First-principles data

Ho2SnTe [I41/amd] was studied in HSE (remark: 4f moments left out), where its magnetic moment equals 0.00 μB per atom.